We ran RPBE on r2SCAN geometries on a substitutional Cr dopant (Cr_Ti) in Ti (titanium) (P6₃/mmc) and found that its magnetic moment on the Cr atom is 2.75 μB.